Calculated properties

Q: What does r2SCAN give for Mg6Rh5Cu (Immm)?
A: The Rh 4d partial density of states at the Fermi level per eV per Rh atom is 0.55 and the Cu 3d partial density of states at the Fermi level per eV per Cu atom is 0.077.

Task: estimate the r2SCAN result for tetragonal Fe2Ni9Ga (P4/mmm, no. 123).
Answer: Fe 3d partial density of states at the Fermi level per eV per Fe atom 0.17, Ni 3d partial density of states at the Fermi level per eV per Ni atom 0.50, Ga 4s partial density of states at the Fermi level per eV per Ga atom 0.051 and Ga 4p partial density of states at the Fermi level per eV per Ga atom 0.18

Task: estimate the r2SCAN result for orthorhombic YPt4Ga (Cmcm, no. 63).
Answer: Y 4d partial density of states at the Fermi level per eV per Y atom 0.31, Pt 5d partial density of states at the Fermi level per eV per Pt atom 0.33, Ga 4s partial density of states at the Fermi level per eV per Ga atom 0.081 and Ga 4p partial density of states at the Fermi level per eV per Ga atom 0.27

Task: estimate the r2SCAN result for La2Cu5Si3 (Ibam).
Answer: La 5d partial density of states at the Fermi level per eV per La atom 0.90, La 4f partial density of states at the Fermi level per eV per La atom 0.091, Cu 3d partial density of states at the Fermi level per eV per Cu atom 0.16 and Si 3p partial density of states at the Fermi level per eV per Si atom 0.48

Task: estimate the r2SCAN result for tetragonal V4MoSb4 (I4/m, no. 87).
Answer: V 3d partial density of states at the Fermi level per eV per V atom 1.57, Mo 4d partial density of states at the Fermi level per eV per Mo atom 0.42, Sb 5s partial density of states at the Fermi level per eV per Sb atom 0.023 and Sb 5p partial density of states at the Fermi level per eV per Sb atom 0.19

Q: What does r2SCAN give for LaYRhPd (Amm2)?
A: The La 5d partial density of states at the Fermi level per eV per La atom is 0.71, the La 4f partial density of states at the Fermi level per eV per La atom is 0.069, the Y 4d partial density of states at the Fermi level per eV per Y atom is 0.74, the Rh 4d partial density of states at the Fermi level per eV per Rh atom is 0.24 and the Pd 4d partial density of states at the Fermi level per eV per Pd atom is 0.085.

Q: What does r2SCAN give for monoclinic Nb2PdPt6 (C2/m, no. 12)?
A: The Nb 4d partial density of states at the Fermi level per eV per Nb atom is 0.66, the Pd 4d partial density of states at the Fermi level per eV per Pd atom is 0.36 and the Pt 5d partial density of states at the Fermi level per eV per Pt atom is 0.38.

Task: estimate the r2SCAN result for tetragonal NiPt4Au (P4/mmm, no. 123).
Answer: Ni 3d partial density of states at the Fermi level per eV per Ni atom 0.68, Pt 5d partial density of states at the Fermi level per eV per Pt atom 0.65 and Au 5d partial density of states at the Fermi level per eV per Au atom 0.18

Q: What does r2SCAN give for tetragonal NbVNi14 (P4/mmm, no. 123)?
A: The Nb 4d partial density of states at the Fermi level per eV per Nb atom is 0.26, the V 3d partial density of states at the Fermi level per eV per V atom is 0.68 and the Ni 3d partial density of states at the Fermi level per eV per Ni atom is 0.86.

Task: estimate the r2SCAN result for orthorhombic Rh4Ga21 (Cmce, no. 64).
Answer: Rh 4d partial density of states at the Fermi level per eV per Rh atom 0.19, Ga 4s partial density of states at the Fermi level per eV per Ga atom 0.059 and Ga 4p partial density of states at the Fermi level per eV per Ga atom 0.17

Task: estimate the r2SCAN result for hexagonal HfZrCS (P6_3mc, no. 186).
Answer: Hf 5d partial density of states at the Fermi level per eV per Hf atom 0.23, Zr 4d partial density of states at the Fermi level per eV per Zr atom 0.31, C 2p partial density of states at the Fermi level per eV per C atom 0.029 and S 3p partial density of states at the Fermi level per eV per S atom 0.028

Q: What does r2SCAN give for YHfGa6 (P4/mmm)?
A: The Y 4d partial density of states at the Fermi level per eV per Y atom is 0.29, the Hf 5d partial density of states at the Fermi level per eV per Hf atom is 0.38, the Ga 4s partial density of states at the Fermi level per eV per Ga atom is 0.062 and the Ga 4p partial density of states at the Fermi level per eV per Ga atom is 0.16.

Task: estimate the r2SCAN result for tetragonal Ba2Cu3AgAs4 (P-4m2, no. 115).
Answer: Ba 5d partial density of states at the Fermi level per eV per Ba atom 0.19, Cu 3d partial density of states at the Fermi level per eV per Cu atom 0.25, Ag 4d partial density of states at the Fermi level per eV per Ag atom 0.15, As 4s partial density of states at the Fermi level per eV per As atom 0.025 and As 4p partial density of states at the Fermi level per eV per As atom 0.62

Task: estimate the r2SCAN result for tetragonal Hf4IrBi2 (I4/mcm, no. 140).
Answer: Hf 5d partial density of states at the Fermi level per eV per Hf atom 0.52, Ir 5d partial density of states at the Fermi level per eV per Ir atom 0.24, Bi 6s partial density of states at the Fermi level per eV per Bi atom 0.004 and Bi 6p partial density of states at the Fermi level per eV per Bi atom 0.049

Q: What does r2SCAN give for orthorhombic SrY2AgAu2In3 (Amm2, no. 38)?
A: The Sr 4d partial density of states at the Fermi level per eV per Sr atom is 0.41, the Y 4d partial density of states at the Fermi level per eV per Y atom is 0.63, the Ag 4d partial density of states at the Fermi level per eV per Ag atom is 0.041, the Au 5d partial density of states at the Fermi level per eV per Au atom is 0.055, the In 5s partial density of states at the Fermi level per eV per In atom is 0.033 and the In 5p partial density of states at the Fermi level per eV per In atom is 0.36.

Q: What does r2SCAN give for HfTaNb4 (C2/m)?
A: The Hf 5d partial density of states at the Fermi level per eV per Hf atom is 1.40, the Ta 5d partial density of states at the Fermi level per eV per Ta atom is 1.22 and the Nb 4d partial density of states at the Fermi level per eV per Nb atom is 1.36.

Q: What does r2SCAN give for cubic ScMgCo4 (F-43m, no. 216)?
A: The Sc 3d partial density of states at the Fermi level per eV per Sc atom is 0.46 and the Co 3d partial density of states at the Fermi level per eV per Co atom is 1.23.

Task: estimate the r2SCAN result for orthorhombic Mn2PdAu5 (Pbam, no. 55).
Answer: Mn 3d partial density of states at the Fermi level per eV per Mn atom 0.20, Pd 4d partial density of states at the Fermi level per eV per Pd atom 0.33 and Au 5d partial density of states at the Fermi level per eV per Au atom 0.13

Q: What does r2SCAN give for SrPd2AuGe (P4/nmm)?
A: The Sr 4d partial density of states at the Fermi level per eV per Sr atom is 0.23, the Pd 4d partial density of states at the Fermi level per eV per Pd atom is 0.28, the Au 5d partial density of states at the Fermi level per eV per Au atom is 0.10, the Ge 4s partial density of states at the Fermi level per eV per Ge atom is 0.027 and the Ge 4p partial density of states at the Fermi level per eV per Ge atom is 0.65.

Q: What does r2SCAN give for orthorhombic Y3Ni4Sn4 (Immm, no. 71)?
A: The Y 4d partial density of states at the Fermi level per eV per Y atom is 0.72, the Ni 3d partial density of states at the Fermi level per eV per Ni atom is 0.66, the Sn 5s partial density of states at the Fermi level per eV per Sn atom is 0.024 and the Sn 5p partial density of states at the Fermi level per eV per Sn atom is 0.47.

Task: estimate the r2SCAN result for monoclinic Mn2FePd8 (C2/m, no. 12).
Answer: Mn 3d partial density of states at the Fermi level per eV per Mn atom 0.13, Fe 3d partial density of states at the Fermi level per eV per Fe atom 0.70 and Pd 4d partial density of states at the Fermi level per eV per Pd atom 0.34

Q: What does r2SCAN give for orthorhombic BaNiIn4 (Cmcm, no. 63)?
A: The Ba 5d partial density of states at the Fermi level per eV per Ba atom is 0.38, the Ni 3d partial density of states at the Fermi level per eV per Ni atom is 0.39, the In 5s partial density of states at the Fermi level per eV per In atom is 0.057 and the In 5p partial density of states at the Fermi level per eV per In atom is 0.28.

Task: estimate the r2SCAN result for monoclinic Sr3Au3Si (C2/m, no. 12).
Answer: Sr 4d partial density of states at the Fermi level per eV per Sr atom 0.45, Au 5d partial density of states at the Fermi level per eV per Au atom 0.054 and Si 3p partial density of states at the Fermi level per eV per Si atom 0.49

Q: What does r2SCAN give for Ti2V2C3 (C2/m)?
A: The Ti 3d partial density of states at the Fermi level per eV per Ti atom is 0.42, the V 3d partial density of states at the Fermi level per eV per V atom is 0.70 and the C 2p partial density of states at the Fermi level per eV per C atom is 0.060.

Task: estimate the r2SCAN result for tetragonal Ba2AgIn4Ga3 (P-4m2, no. 115).
Answer: Ba 5d partial density of states at the Fermi level per eV per Ba atom 0.33, Ag 4d partial density of states at the Fermi level per eV per Ag atom 0.058, In 5s partial density of states at the Fermi level per eV per In atom 0.045, In 5p partial density of states at the Fermi level per eV per In atom 0.30, Ga 4s partial density of states at the Fermi level per eV per Ga atom 0.023 and Ga 4p partial density of states at the Fermi level per eV per Ga atom 0.23

Q: What does r2SCAN give for monoclinic La6Ir3Pd (P2_1/m, no. 11)?
A: The La 5d partial density of states at the Fermi level per eV per La atom is 0.67, the La 4f partial density of states at the Fermi level per eV per La atom is 0.063, the Ir 5d partial density of states at the Fermi level per eV per Ir atom is 0.11 and the Pd 4d partial density of states at the Fermi level per eV per Pd atom is 0.11.

Task: estimate the r2SCAN result for tetragonal CaYMg2 (P4/mmm, no. 123).
Answer: Ca 3d partial density of states at the Fermi level per eV per Ca atom 0.42 and Y 4d partial density of states at the Fermi level per eV per Y atom 1.13

Task: estimate the r2SCAN result for hexagonal VAlB4 (P6/mmm, no. 191).
Answer: V 3d partial density of states at the Fermi level per eV per V atom 0.64, Al 3p partial density of states at the Fermi level per eV per Al atom 0.024 and B 2p partial density of states at the Fermi level per eV per B atom 0.060

Q: What does r2SCAN give for Th2Co (C2/m)?
A: The Th 6d partial density of states at the Fermi level per eV per Th atom is 0.66, the Th 5f partial density of states at the Fermi level per eV per Th atom is 0.28 and the Co 3d partial density of states at the Fermi level per eV per Co atom is 0.45.

Task: estimate the r2SCAN result for Sr2Ag3Sn5 (Ibam).
Answer: Sr 4d partial density of states at the Fermi level per eV per Sr atom 0.20, Ag 4d partial density of states at the Fermi level per eV per Ag atom 0.040, Sn 5s partial density of states at the Fermi level per eV per Sn atom 0.038 and Sn 5p partial density of states at the Fermi level per eV per Sn atom 0.27

Task: estimate the r2SCAN result for hexagonal Y2Co2Te (P6_3/mmc, no. 194).
Answer: Y 4d partial density of states at the Fermi level per eV per Y atom 0.48, Co 3d partial density of states at the Fermi level per eV per Co atom 0.22, Te 5s partial density of states at the Fermi level per eV per Te atom 0.006 and Te 5p partial density of states at the Fermi level per eV per Te atom 0.054

Task: estimate the r2SCAN result for orthorhombic HfFeB3 (Cmcm, no. 63).
Answer: Hf 5d partial density of states at the Fermi level per eV per Hf atom 0.17, Fe 3d partial density of states at the Fermi level per eV per Fe atom 0.71 and B 2p partial density of states at the Fermi level per eV per B atom 0.040